[PET-OMat-S (machine-learned potential)] Ti₂Pt₂PbSi (space group R3m) (remark: without LO-TO splitting): highest optical phonon frequency at Γ = 323 cm^-1
[PET-MAD-S 1.6+D3(BJ) (machine-learned potential)] BSe (space group R-3m), +1.6% biaxial strain in the (0001) plane, other dimensions held (remark: without LO-TO splitting): highest optical phonon frequency at Γ = 1002 cm^-1
[DFT (r2SCAN)] SrCaNBr (space group R-3m) (remark: without LO-TO splitting): highest optical phonon frequency at Γ = 472 cm^-1
[PBEsol0] CuAlCl₄ (space group I-4) (remark: without LO-TO splitting): highest optical phonon frequency at Γ = 486 cm^-1
[DFT (r2SCAN)] Ba4NiZn (space group P4/mmm) (remark: without LO-TO splitting): highest optical phonon frequency at Γ = 112 cm^-1
[DFT (LDA)] Ba3PtO4 (space group I4/mmm), -0.5% biaxial strain in the (001) plane (remark: without LO-TO splitting): highest optical phonon frequency at Γ = 670 cm^-1
[PET-OMat-S (machine-learned potential)] MgSc₃Mn₂ (space group P4/mmm) (remark: without LO-TO splitting): highest optical phonon frequency at Γ = 240 cm^-1
[DFT (PBEsol)] KGaS₃ (space group Cmc2₁) (remark: without LO-TO splitting): highest optical phonon frequency at Γ = 448 cm^-1
[PET-OMat-S (machine-learned potential)] PdZnIn₄ (space group P4/mmm) (remark: without LO-TO splitting): highest optical phonon frequency at Γ = 153 cm^-1
[r2SCAN+rVV10] tetradymite (Bi2Te2S) (space group R-3m), -2% uniaxial strain along [11-20] (remark: without LO-TO splitting): highest optical phonon frequency at Γ = 206 cm^-1
[MACE-MPA-0 (machine-learned potential)] ordered Hg₀.₅Zn₀.₅Se₀.₂₅Te₀.₇₅ (space group P-4m2) (remark: without LO-TO splitting): highest optical phonon frequency at Γ = 180 cm^-1
[hybrid DFT (HSE06)] MgZrIrIn (space group F-43m) (remark: without LO-TO splitting): highest optical phonon frequency at Γ = 298 cm^-1
[hybrid DFT (HSE06)] Zr₂N₂Te (space group P6₃/mmc), biaxially strained by +2% in the (0001) plane (remark: without LO-TO splitting): highest optical phonon frequency at Γ = 671 cm^-1
[optPBE-vdW] BaRuF₆ (space group R-3m) (remark: without LO-TO splitting): highest optical phonon frequency at Γ = 581 cm^-1
[SevenNet-l3i5 (machine-learned potential)] Na₂SrSiO₄ (space group I-42m) (remark: without LO-TO splitting): highest optical phonon frequency at Γ = 831 cm^-1
[hybrid DFT (HSE06)] Mg2Y2LuIn (space group P-3m1), +1.5% biaxial strain in the (0001) plane (remark: without LO-TO splitting): highest optical phonon frequency at Γ = 242 cm^-1
[DFT (r2SCAN)] AgAlSiS4 (space group I-4), +1% biaxial strain in the (001) plane, other dimensions held (remark: without LO-TO splitting): highest optical phonon frequency at Γ = 519 cm^-1
[rev-vdW-DF2] SrCu₂Te₂ (space group I4/mmm), [100] axis strained uniaxially by +2.4% (remark: without LO-TO splitting): highest optical phonon frequency at Γ = 137 cm^-1
[SevenNet-0+D3(BJ) (machine-learned potential)] ScSb₂Se₂S₂Br (space group C2/m) (remark: without LO-TO splitting): highest optical phonon frequency at Γ = 282 cm^-1
[r2SCAN+D3(BJ)] C₂F₆S (space group P2₁/m), under 1 GPa pressure (remark: without LO-TO splitting): highest optical phonon frequency at Γ = 1832 cm^-1
[PET-OMAD-S (machine-learned potential)] Cu₂AlTlSe₄ (space group I-4) (remark: without LO-TO splitting): highest optical phonon frequency at Γ = 329 cm^-1
[DFT (PBEsol)] Ge5S3Te2 (space group C2/m) (remark: without LO-TO splitting): highest optical phonon frequency at Γ = 206 cm^-1
[DFT (r2SCAN)] cubic spinel CdIn₂O₄, biaxially strained by +1% in the (110) plane (remark: without LO-TO splitting): highest optical phonon frequency at Γ = 593 cm^-1
[PET-MAD-S 1.6+D3(BJ) (machine-learned potential)] SbGa₃Se₄Te₂ (space group Cm) (remark: without LO-TO splitting): highest optical phonon frequency at Γ = 271 cm^-1